First-principles data

Task: estimate the LDA result for CsTlCu2I4 (I222).
Answer: theoretical band gap 2.52 eV

Task: estimate the r²SCAN result for Sn3Y5 (P63/mcm).
Answer: theoretical band gap 0.00 eV

Q: What does HSE12s give for Co3Pd2Pt3 (P3m1)?
A: The theoretical band gap is 0.00 eV.

Q: What does MS-PBEl give for C4H10S (P1)?
A: The theoretical band gap is 4.64 eV.

Task: estimate the PBEsol+SOC result for Ge3Np (P4/mmm).
Answer: theoretical band gap 0.00 eV

Task: estimate the HSE06+D3 result for Bi2CdS4 (R-3m).
Answer: theoretical band gap 1.67 eV

Task: estimate the TPSSh result for Al2Se3 (Pna21) (+1.6% uniaxial deformation along [100], cell otherwise fixed).
Answer: theoretical band gap 1.75 eV
In experiments on unstrained Al2Se3 (defect wurtzite, P63mc), the band gap is 3.1 eV (300 K).

Task: estimate the HLE17 result for In2Se (Pnnm) (pressure: 2 GPa).
Answer: theoretical band gap 0.00 eV

Q: What does HSE03 give for C6N4 (P21/c)?
A: The theoretical band gap is 3.00 eV.

Q: What does HSE06 give for Rh2CoSn (I4/mmm)?
A: The theoretical band gap is 0.00 eV.

Task: estimate the HSE06 result for Al4CaPd2Si2Sr (C2) (biaxially strained by -2.4% in the (100) plane).
Answer: theoretical band gap 0.00 eV

Task: estimate the r2SCAN+rVV10 result for B4N2PSb (Cm) (biaxially strained by -2% in the (100) plane).
Answer: theoretical band gap 0.00 eV